Computed values

Crystal, Symmetry, Case, Method, Result
orthorhombic LiSc2O3 (001) surface, "Immm, No. 71", -, DFT (r2SCAN), surface formation energy 1.14 J m-2
Mg6Be24Se25S5, Pm, -, "r2SCAN+rVV10, harmonic", "r2SCAN minimum phonon frequency ω_min over cell-doubling modes (< 0 if imaginary) 9 cm⁻¹; highest zone-centre mode frequency from r²SCAN, neglecting LO–TO splitting 625 cm⁻¹; frequency of the lowest-lying optic mode at the Brillouin-zone centre (r²SCAN, imaginary taken as negative) 19 cm⁻¹; centre of gravity of the r²SCAN vibrational density of states 306 cm⁻¹; r2SCAN zero-point vibrational energy 57.0 meV/atom; upper-to-lower edge frequency ratio of the lowest phonon band gap (r2SCAN, 1 if no gap) 1"
Sn5Te4Se, I4/m, -, r2SCAN+rVV10, net magnetic moment μ 0.00 μB per atom
chalcopyrite CuBTe2, -, carriers: holes, "PBEsol, with HSE06's band energies", acoustic-phonon share of the inverse hole mobility 1/μh (nearest 5%) 25 %; hole density-of-states effective mass (HSE06 bands) 0.38 m_e
orthorhombic Ir2Pt6BeSi3 (241) surface, "Cmmm, No. 65", -, DFT (r2SCAN), surface formation energy 2.07 J m-2
monoclinic K2Mg3Te4, "Cm, No. 8", -, r2SCAN+rVV10, rigidity modulus 9.8 GPa; E 24.9 GPa
cubic Cs4Rb4Au7Br, "P-43m, No. 215", carriers: holes, "a model fitted to full electron-phonon transport (PBEsol, on bands fitted to HSE06's)", optimal orientation-averaged p-type S²σ from a model fitted to full e-ph matrix elements 3.1 μW/(cm K²)
monoclinic LiCaCuSiS4, "P21/c, No. 14", -, DFT (r2SCAN), E_f -1.27 eV/atom